Au1 Ba1 S3 Sc1(110) surface [Cmcm], 7.6 Å film
functional: HISS
remark: doubtful: it includes the strain energy of another functional's geometry
γ_surf: 0.40 J/m^2

As1 Ga1 In2 P2(010) surface [Cm], 10.2 Å film
functional: DFT-LDA
ionization potential: 5.12 eV

BeCdSnSiP4 [I-4]
functional: PET-OMat-S+D3(BJ) (machine-learned potential)
B_0: 78 GPa

Al1 Au3 Ba4 [Pmm2], neutral Al_Au (site 2 of 3), 32-atom cell
functional: optPBE-vdW
DOS within ~0.4 eV of E_F: 0.840 states/eV per atom